[RPBE] Si occupying a Ru site at the coincidence-site-lattice Σ7 (321)[1̄11] symmetric tilt boundary in CsCl-type RuAl, 1 solute atom per 1.00 nm² (remark: not checked against measurements): minimum segregation energy over all sites, relative to a substitutional site in bulk RuAl (negative if bound) = -1.09 eV